Computed values

1. c-[C(CH(CH3)2)CHCC(CH3)(O)CHCH]* → c-[C(CH(CH2)(CH3))CHCC(CH3)(O)CHCH]* + H* on Ru(10-15): RPBE//rev-vdW-DF2 forward activation barrier from the adsorbed reactant 0.43 eV
2. Ni(C2H5)Cl(ads) → NiCl(ads) + C2H5(ads) on Ni(111): r²SCAN+rVV10//rev-vdW-DF2 (remark: the same calculation in rev-vdW-DF2 missed its lab check) forward activation barrier from the adsorbed reactant 0.62 eV
3. dissociation step *CC(O)CC(C)O → *CC(O)CCO + *C on the (321) facet of Mo: r²SCAN+rVV10//rev-vdW-DF2 (remark: the same calculation in rev-vdW-DF2 missed its lab check) forward activation barrier from the adsorbed reactant 1.21 eV
4. the reaction CH2CCC* → CH2C* + C2* on Co/Si-terminated CoSi(100): r²SCAN+rVV10//rev-vdW-DF2 (remark: the same calculation in rev-vdW-DF2 missed its lab check; the slab's lower magnetic state isn't used) forward activation barrier from the adsorbed reactant 1.18 eV